We ran PBEsol on rescaled r²SCAN geometries on an isolated 0.47 nm thick (110) slab of cubic TaN in Fm-3m, #225 (3-layer slab) (remark: this method missed its lab check on elements' work functions) and found that its WF is 4.41 eV. When the reactant complex of the gas-phase protolysis Pt(CH3)Cp(OH)2 + H2O → PtCp(OH)3 + CH4 (singlet state) is calculated with ωB97X-D3(BJ), the entropy relative to the separated reactants at 298 K and 1 bar is -136.3 J/(mol K) and the Hirshfeld fragment charge (first reactant) is 0.09 e. When a Ge dangling bond (backed by two Si and one Ge) (charge 0; spin moment 1 μB; 0.9 Å into the Si0.5Ge0.5 from the interface; nearest its centre are Ge at 0.0 Å, Si at 2.4 Å and Si at 2.4 Å) in a stack of SiO2 on relaxed Si0.5Ge0.5(001) is calculated with PBEsol on HSE06 geometries (remark: atoms' shifts narrowly missed their lab check; one small model of the interface; the alloy is an ordered stand-in), the defect-induced initial-state ΔEB(Ge 2p) for one atom at a distance of 0.0 Å from the defect center is 0.01 eV, the defect-induced ΔEB(Si 2p) (initial state, averaged over 2 atoms 2.4 Å from the defect center) is 0.00 eV, the defect-induced initial-state ΔEB(Ge 2p) for one atom at a distance of 2.5 Å from the defect center is -0.01 eV, the defect-induced ΔEB(O 1s) (initial state, averaged over 2 atoms 3.2 Å from the defect center) is 0.00 eV, the defect-induced initial-state ΔEB(O 1s) for one atom at a distance of 3.3 Å from the defect center is 0.01 eV and the defect-induced initial-state ΔEB(O 1s) for one atom at a distance of 3.5 Å from the defect center is -0.01 eV. When cubic ZnS (F-43m) with I on 1.56% of the S sites (4.0×10²⁰ cm⁻³) (periodic array of neutral dopants, at the undoped r2SCAN lattice, no spin-orbit coupling) is calculated with TASK on r²SCAN geometries (remark: not checked against measurements), the folding-corrected band slope dE/dk at the Fermi surface relative to the undoped band's is 0.99, the spectral weight of the unfolded band at the Fermi surface is 87 %, the site-projected band weight on I (Fermi surface) is 0.3 % and the projected weight of the undoped band on the atom to be replaced, at the Fermi surface is 0.9 %. When a freestanding (011)-oriented Hf0.5Zr0.5O2 thin film 12 cation layers thick, cut from the ferroelectric orthorhombic Pca2_1 phase (polar axis along c, alternating Hf and Zr planes, clean surfaces) is calculated with r²SCAN on r²SCAN+rVV10 geometries (remark: not checked against measurements; includes the effect of the field from its faces' net charge; it may have no barrier to the lower form; only metastable), the surface excess energy per unit area relative to the parent crystal, averaged over both sides is 2.006 J/m² and the ΔE vs. bulk monoclinic (P21/c) is 445.8 meV per cation. We ran B3LYP-D4/C-PCM on the first transition state in the aqueous cleavage of the Zn-O bond of Zn(OH)(H2O)2-OGa(OH)2(H2O) (a cluster model of an oxide of In, Ga, Zn or Sn, such as IGZO or ITO) by HF with H3O⁺ (3 further explicit waters, etchant at 1 mol/L, its parts already together, a path on which the metal first binds the new group; at this point: Zn-F forms) and found that its imaginary frequency magnitude is 92 cm-1. We ran r²SCAN on r²SCAN+rVV10 geometries on a Si atom (bonded to O and 3 C) of intact adsorbed SiMe3(OH) on clean (111) surface of iridium (at a coverage of 0.98/nm²) and found that its ground-state Bader charge of Si is 2.88 e, its atoms-in-molecules (AIM) charge on Si with the core vacancy present and its charge counted is 2.18 e and its extra electrons in the adsorbate's Bader volumes with the core hole relative to the ground state (overestimate of charge transfer) is 0.32. When a vacant As site close to the coherent, pseudomorphic Al0.25Ga0.75As/GaAs(001) interface (6.4 Å deep in GaAs, measured from interface 1, 4-fold coordinated by Ga) is calculated with HSE (remark: one site in one model; this method missed its lab check), the A_iso(69Ga) of the atom with the highest spin population, q = +2 is 212.5 MHz. When Hf(NH)Br4* dissociation to Hf(NH)Br3* + Br* on the HfN(100) surface exposing both Hf and N is calculated with optB88-vdW//rev-vdW-DF2 (remark: the same calculation in rev-vdW-DF2 missed its lab check), the Ea from the adsorbed reactant is 0.37 eV. When the reaction N-H* + Ni(acac)2 → N-Ni(acac)* + Hacac (first ligand exchange) on β-Si3N4(0001) bearing 6.0 NH2 groups and 6.0 NH groups per nm² (slab model with a 1.50 nm² lateral cell) is calculated with RPBE//r²SCAN+rVV10 (remark: r2SCAN+rVV10 missed its lab check on barriers; a spin crossing wasn't calculated; the path ends above the lowest product, and the step's own rise may be far lower), the max(Ej − Ei) over all states i and later states j of the reaction path, including the desorbed state is 2.41 eV. We ran r²SCAN+rVV10 on the etch step (*Si)3SiBr + HF(g) → (*Si)2SiBrF + *SiH (HF breaking the Si-Si back bond) on Si(111) with a monolayer of Br (one on each outermost Si atom) (simulation box with 1.15 nm² in-plane area) (remark: other bonds change too; the product probably lies well above its usual form) and found that its change in surface-normal dipole per cell with products adsorbed vs. the pre-reaction surface (outward positive) is 0.04 e Å. When the complex formed by Sn incorporated on the Ga sublattice and Mg incorporated on the Ga sublattice in β-Ga2O3 (charge +1, spin 1/2, on the Ga site with 6 O at a mean 2.00 Å and the Ga site with 6 O at a mean 2.00 Å, about C1 symmetry, nucleus: O with 3 Ga at 1.84 to 1.96 Å, 3.03 Å from the atom with the most spin) is calculated with DD-PBE0 on HSE06 geometries, the isotropic ¹⁷O hyperfine constant A_iso is -4.10 MHz, the ¹⁷O anisotropic HFCC A_aniso (A∥ = A_iso + 2A_aniso) is -3.92 MHz, the ¹⁷O quadrupolar coupling constant CQ is 4.73 MHz and the spin density integrated over the atom's Voronoi cell is 0.020 electrons.